compound; space group; method; remark; excess enthalpy over a mechanical mixture of Immm Nb2NiSi2 and Immm Ta2NiSi2 [meV/atom]
Ta3NbNi2Si4; Cm; DFT-LDA; doubtful: it includes the strain energy of another functional's geometry; -0.773